Computed values

rVV10 run on Re₂SSeTe₂ in P3m1, No. 156 (remark: doubtful) finished: net magnetization = 0.0 μB per atom
PET-OMat-S (machine-learned potential) run on CrFe₄Cu in F4̄3m, No. 216 finished: G_Hill = 84.47 GPa, E_VRH = 208.6 GPa, elastic tensor component C11 = 225.5 GPa, elastic tensor component C12 = 83.58 GPa, elastic tensor component C44 = 94.92 GPa, polycrystalline Poisson's ratio ν (Hill average) = 0.234
LDA run on TaGe2 in P6222 finished: density of electronic states g(E) within roughly 0.4 eV on either side of the Fermi level = 0.320 states/eV per atom
LDA run on Cu₂SO in Fmmm, No. 69 finished: density of electronic states g(E) within roughly 0.4 eV on either side of the Fermi level = 0.448 states/eV per atom
PET-MAD-S 1.6 (machine-learned potential) run on K3Lu3Se2S4 in C2/m finished: average volume per atom = 26 Å³/atom
r²SCAN run on Mg3CuNi2In3 in P-62m finished: density = 6.511 g cm⁻³, average nearest-neighbor distance ⟨d_NN⟩ = 2.695 Å, lattice constant a = 7.430 Å, c-axis lattice parameter = 3.192 Å, mean distance between the copper site and the 11 closest atoms = 2.780 Å
BEEF-vdW run on AgNi₅ in Pmmm, No. 47 finished: computed bandgap = 0.0 eV
WC run on L12 PtNi₃, (001) plane strained biaxially by +1% finished: density of electronic states g(E) within roughly 0.2 eV on either side of the Fermi level = 1.641 states/eV per atom, Fermi-surface average of v_F = 2.534 10⁵ m/s, spin polarization around the Fermi energy = -63.63 %, largest atomic spin magnetic moment = 0.728 μB
vdW-DF2 run on Zr3NiAgCuAl3 in P-6 finished: density of electronic states g(E) within roughly 0.2 eV on either side of the Fermi level = 0.577 states/eV per atom
SCAN0 run on ZnHg₃Se₄ in P4̄3m, No. 215 finished: computed bandgap = 1.0 eV
r2SCAN+D3(BJ)-ATM run on Ta₂Hf₅ in I4/mmm, No. 139 finished: average volume per atom = 21 Å³/atom
optB88-vdW run on Ti₆Zn₂AlIn₃ in I4mm, No. 107 finished: average volume per atom = 17 Å³/atom